Simulation summary

1. Bi4Te4SeS (P2/m, monoclinic), -2.25% uniaxial strain along [010]: GW (G₀W₀@r²SCAN) theoretical E_gap 0.77 eV
2. NbNi2 (Fd-3m, cubic), -0.8% biaxial strain in the (001) plane: WC density of states within about 0.2 eV of the Fermi energy 1.680 states/eV per atom
3. Ta6HgAu (P4/mmm, tetragonal): r²SCAN mean atomic volume 18.2 Å³/atom
4. Sc2Ni4SiGeC2 (Amm2, orthorhombic): HSE06 mean atomic volume 12.4 Å³/atom